Formula  Symmetry  Case  Functional  Remark  Result
Ni7Pt3  Pmm2  interstitial Ni  r²SCAN  -  relaxation volume of one Ni interstitial 18.0 Å³; total magnetic moment of the cell with one extra Ni atom relative to the pristine cell 0.91 Bohr magnetons
cubic TaW  Fd-3m, cubic  interstitial Ni atom (Ni_i)  r²SCAN  -  relaxation volume of one Ni interstitial 19.2 Å³; total magnetic moment of the cell with one extra Ni atom relative to the pristine cell 0.00 Bohr magnetons
tetragonal SrMg8Ga4  I4/mmm, tetragonal  interstitial Ni atom (Ni_i)  r²SCAN  -  relaxation volume of one Ni interstitial 15.7 Å³; total magnetic moment of the cell with one extra Ni atom relative to the pristine cell 0.00 Bohr magnetons
trigonal Ca2GdO3  P-3m1, trigonal  interstitial Ni atom (Ni_i)  r²SCAN  with one O atom pushed out of its site  relaxation volume of one Ni interstitial 32.8 Å³